DFT results

We ran DFT-PBEsol on LuZrPd$_{2}$Sb$_{2}$ in P$\bar{3}$m1 and found that its density of states within about 0.2 eV of the Fermi energy is 0.555 states/eV per atom, its Hill-averaged shear modulus G$_{H}$ is 39.16 GPa, its VRH Young's modulus is 105.0 GPa, its elastic stiffness c11 is 201.1 GPa, its elastic stiffness c12 is 100.4 GPa and its elastic stiffness c13 is 81.90 GPa.
We ran hybrid DFT (HSE06) on Ag$_{3}$AsSe$_{4}$ in P$\bar{4}$3m and found that its density of states within about 0.2 eV of the Fermi energy is 0.222 states/eV per atom.
We ran revTPSS on L12 Pt$_{3}$Pb and found that its density of states within about 0.2 eV of the Fermi energy is 0.297 states/eV per atom and its mean Fermi velocity ⟨v$_{F}$⟩ is 3.029 10⁵ m/s.
When Ti3Mo2Pd in P4/mmm is calculated with BLYP, the density of states within about 0.2 eV of the Fermi energy is 1.055 states/eV per atom.